Computed values

r²SCAN predicts that N on O's site next to interstitial Zn in wurtzite ZnO (P63mc) (charge +1) (remark: such values missed their lab check, which had only other elements) has an initial-state Zn 2p BE shift vs. pristine bulk (one atom, 1.0 Å from defect center) of 1.74 eV, an initial-state Zn 2p BE shift vs. pristine bulk (one atom, 1.9 Å from defect center) of 1.42 eV, an initial-state Zn 2p BE shift vs. pristine bulk (one atom, 2.0 Å from defect center) of 0.90 eV, an initial-state Zn 2p BE shift vs. pristine bulk (one atom, 2.6 Å from defect center) of 0.28 eV, a zinc 2p initial-state core-level shift (CLS) in binding energy with respect to the pristine crystal, for the one atom with the lower value among 2 inequivalent types 2.9 Å from the center of the defect of 0.64 eV and an initial-state Zn 2p core-level shift (CLS, binding-energy scale) from pristine bulk for one atom in the shell 2.9 Å from the defect center, higher in value of the shell's 2 site classes of 0.71 eV.